DFT results

The reaction O-Fe(C5H5)* + NH3 → O-Fe(NH2)* + CpH (co-reactant's ligand exchange; following O-H* + FeCp2 → O-Fe(C5H5)* + CpH; the grafted Fe is bonded to one O and one OH of the surface) on α-cristobalite SiO$_2$(101) with 4.9 single Si-OH groups per nm² (1.63 nm² cell) was studied in RPBE//r2SCAN+rVV10 (remark: not checked against measurements), where its E$_{ads}$ before reaction (negative = bound) equals -0.45 eV, its energy change on going from the separated reactants to the separated products equals 0.42 eV, its energy change from the separated reactants to the separated products, at the energetically preferred site found equals 0.41 eV, its reaction energy ΔE, separated reactants → adsorbed products (before desorption) equals -0.01 eV and its desorption energy of the gaseous product equals 0.43 eV.
The reaction O-H* + Zr(NMe2)4 → O-Zr(NMe2)3* + HNMe2 (first ligand exchange) on hydroxyl-covered (0001) face of hexagonal La$_2$O$_3$ with an areal density of 10.0 OH nm⁻² (1.20 nm² cell) was studied in r2SCAN+rVV10 (remark: not checked against measurements), where its E$_{ads}$ before reaction (negative = bound) equals -2.08 eV, its energy change on going from the separated reactants to the separated products equals -2.31 eV, its energy change from the separated reactants to the separated products, at the energetically preferred site found equals -2.39 eV and its reaction energy ΔE, separated reactants → adsorbed products (before desorption) equals -2.18 eV.
The reaction InMe3 → InMe2* + Me* (dissociative adsorption) on clean monoclinic HfO$_2$ ($\bar{1}$11) surface (1.31 nm² cell) was studied in rev-vdW-DF2//r2SCAN+rVV10 (remark: not checked against measurements), where its adsorption energy E$_{ads}$ of the reactant (negative = exothermic) equals -1.23 eV and its reaction energy ΔE$_r$ with respect to the isolated reactants equals -1.10 eV.
Within HSE06-D3(BJ)//r2SCAN+rVV10, the etch step (*Ge)2(*GeBr)GeBr + MeOH(g) → (*Ge)2(*GeBr)Ge(OCH3) + HBr(g) (MeOH replacing Br) on Br/Ge(100)-(2×1) with Br-Ge-Ge-Br dimers (1.28 nm² cell) (remark: not checked against measurements) is found to have an adsorption energy E$_{ads}$ before reaction (negative = exothermic) of -0.22 eV, a ΣE(isolated products) − ΣE(isolated reactants) of 0.80 eV, an energy of the adsorbed products relative to the separated reactants of 0.53 eV and a desorption energy of the gas-phase product of 0.27 eV.
Within r2SCAN+rVV10, the etch step *In + *AsH2 + HF(g) → *In-F + AsH3(g) (HF turning AsH2 into AsH3; once the site has reacted with 2 HF) on bare InAs(110) (1.57 nm² cell) (remark: not checked against measurements) is found to have an adsorption energy E$_{ads}$ before reaction (negative = exothermic) of -0.66 eV, a ΣE(isolated products) − ΣE(isolated reactants) of 0.52 eV, a rxn energy (sep. reactants → sep. products, best site found) of 0.40 eV, an energy of the adsorbed products relative to the separated reactants of -0.46 eV and a desorption energy of the gas-phase product of 0.98 eV.
Within r2SCAN+rVV10, the reaction O-H* + MoO2Cl2 → O-MoO2Cl* + HCl (first ligand exchange) on hydroxylated wurtzite ZnO(10-10), with 3.0 terminal OH, 3.0 bridging OH and 3.0 H2O per nm² (1.34 nm² cell) (remark: not checked against measurements; includes a rearrangement of the surface; other bonds change too) is found to have an adsorption energy E$_{ads}$ of the reactant (negative = exothermic) of -1.34 eV.
The etch step (*Si)2(*SiH)SiH + H2O2(g) → (*Si)(*SiH)SiH(OH) + *Si(OH) (H2O2 breaking the Si-Si back bond; doped with P; P in place of a subsurface Si, two bonds from the site) on H/Si(100)-(2×1) with H-Si-Si-H dimers (1.18 nm² cell) was studied in r2SCAN+rVV10 (remark: not checked against measurements; a state is metallic, and so sensitive to the k-mesh), where its adsorption energy E$_{ads}$ before reaction (negative = exothermic) equals -0.33 eV.
Within r2SCAN+rVV10, the reaction S-H* + AlMe3 → S-AlMe2* + CH4 (first ligand exchange) on zinc-blende ZnS(110) bearing a full H$_2$S layer (one per top Zn) that is one-third dissociated to SH and H (1.22 nm² cell) (remark: not checked against measurements; the reference surface relaxed to a lower form) is found to have an E$_{ads}$ before reaction (negative = bound) of -0.96 eV, an energy change on going from the separated reactants to the separated products of -2.51 eV, a reaction energy ΔE, separated reactants → adsorbed products (before desorption) of -2.68 eV and a desorption energy of the gaseous product of 0.17 eV.